Ga1 In1 S2 (space group C2/c), (100)-oriented surface, 11.7 Å slab by LDA (remark: doubtful: it includes the strain energy of another functional's geometry) -> surface energy per unit area 0.16 J m⁻²
Cd1 Ga2 Ge1 O6 (space group C2/c), (001)-oriented surface, 5.2 Å slab by PBEsol -> surface energy per unit area 0.89 J m⁻²
Al2BP2As (space group I-4m2), (100) surface, 7.3 Å film by PBEsol -> surface energy per unit area 0.84 J m⁻²
InAu3Sn (space group Pmmn), (001) surface, 9.8 Å film by PBEsol+D3(BJ) (remark: doubtful: it includes the strain energy of another functional's geometry) -> surface energy per unit area 1.42 J m⁻²
Mg3Zr4 (space group I4/mmm), (001) surface, 16.9 Å film by HSE06 (remark: doubtful: it includes the strain energy of another functional's geometry) -> surface energy per unit area 0.96 J m⁻²
Cu7 Ga1 Si2 (space group I4/mmm), (100)-oriented surface, 7.9 Å slab by r2SCAN (remark: doubtful: the cells may differ in a second way, such as a distortion that only some of them made, so their differences needn't come from the stated change) -> surface energy per unit area 1.16 J m⁻²
C1 Mo2 N2 Ta1 (space group P-6m2), (11-20)-oriented surface, 4.3 Å slab by r2SCAN -> surface energy per unit area 3.18 J m⁻²
TbNiAl2 (space group Cmcm), (001) surface, 3.4 Å film by PET-OMat-S (machine-learned potential) -> surface energy per unit area 1.59 J m⁻²
HfSeTe (space group F-43m), (001) surface, 10.9 Å film by HISS (remark: doubtful: it includes the strain energy of another functional's geometry) -> surface energy per unit area 0.43 J m⁻²
Hf2 Sb1 (space group I4/mmm), (001)-oriented surface, 9.4 Å slab by PET-OMat-S (machine-learned potential) -> surface energy per unit area 1.95 J m⁻²
Br1 Na1 O2 (space group P2₁/c), (010)-oriented surface, 17.0 Å slab by r2SCAN -> surface energy per unit area 0.20 J m⁻²
Co1 In5 (space group I4/mcm), (100)-oriented surface, 6.9 Å slab by PBEsol -> surface energy per unit area 0.67 J m⁻²